Simulation summary

Sr₃IrO₆ [C2/m, monoclinic] / DFT-HSE06 / computed E_gap: 1.60 eV
MgLuScB6 [P-6m2] / DFT-r2SCAN / ρ: 5.546 g cm⁻³ / mean nearest-neighbor separation: 2.049 angstrom / lattice parameter a: 5.460 angstrom / c: 3.584 angstrom / mean interatomic distance between scandium and its 12 nearest neighbouring atoms: 2.542 angstrom / mean interatomic distance between lutetium and its 12 nearest neighbouring atoms: 2.563 angstrom
Sc₂ZrCoCu₂Al₃ [Amm2, orthorhombic], (010) surface plane, 5.7 Å film / DFT-PBEsol / γ_surf: 1.71 J/m2
Fe₂Ni₃Cu [P4/mmm, tetragonal], (110) surface plane, 3.5 Å film / DFT-PBEsol / WF: 4.79 eV
Pt₆Al₇InSi [P1, triclinic] / DFT-HSE06 / electronic density of states near the Fermi level (within about 0.4 eV): 0.155 states/eV per atom / ΔE_mix vs. R-3 Pt₆In₈Si and R-3 Pt₆Al₈Si: 18.82 meV atom⁻¹
La6In2Al [P31m], neutral In vacancy, 27-atom cell, from the pure elements / PET-OMAD-S (machine-learned potential) (remark: doubtful: it relaxed to a cell whose proportions differ from the given one's by over 8%) / energy of formation: 0.93 eV
Na3N [Pm-3m] / WC / electronic density of states near the Fermi level (within about 0.4 eV): 0.660 states/eV per atom
Ba2MgSbO6 [Fm-3m], neutral N interstitial, 30-atom cell, from the pure elements / DFT (LDA) (remark: doubtful: it includes the strain energy of another functional's geometry) / energy of formation: 0.22 eV
Sc₃CoAl₅ [Amm2, orthorhombic] / DFT-r2SCAN / lattice parameter a: 4.242 angstrom / lattice parameter b: 11.83 angstrom / c: 6.304 angstrom
Sc₂GaF₉ [P-3m1, trigonal] / GLLB-SC (remark: doubtful) / orientationally averaged effective hole mass (harmonic average): 1.279 m_e
Cr₂MoCo₅ [Cmmm, orthorhombic] / DFT-r2SCAN / electronic density of states near the Fermi level (within about 0.4 eV): 1.202 states/eV per atom / GH: 134.6 GPa / polycrystalline Young's modulus (Hill): 348.3 GPa / Poisson's ratio νH in the Hill approximation: 0.294 / speed of sound (longitudinal, polycrystalline): 7.021 km/s / aggregate shear-wave velocity VS: 3.793 km/s
Ca₂ScO₃ [Immm, orthorhombic], (001) surface plane, 4.9 Å film / DFT-HSE06 / computed E_gap: 0.00 eV
Zr₂AgIn [P4/mmm, tetragonal], (110) surface plane, 8.8 Å film / HLE17 / WF: 4.18 eV
Y₂ScAu [Imm2, orthorhombic], (010) surface plane, 5.1 Å film / DFT (LDA) (remark: doubtful: it includes the strain energy of another functional's geometry) / γ_surf: 1.11 J/m2
6R-TaSe₂ [R3m, rhombohedral], point defect La_Ta (site 1 of 2), 1 in 8 / rVV10 / substitutional energy: -0.62 eV
PtNi₁₂Sb₃ [P4/mmm, tetragonal] / DFT-r2SCAN / electronic density of states near the Fermi level (within about 0.4 eV): 1.127 states/eV per atom